DFT results

At the HSE06 on r2SCAN+rVV10 geometries level, a vacuum-separated HfO2 (011) slab containing 6 cation planes and constructed from the non-centrosymmetric orthorhombic structure (space group Pca2_1) (polar axis c, with 3 H2O taken up on each face and 1 × (H⁺ taken off on the positive face and H⁺ added on the negative face) per 37 Å² cell) (remark: not checked against measurements; the bare film is only metastable) shows a H2O uptake energy per cell with respect to the clean slab (negative values favor uptake) of -8.704 eV.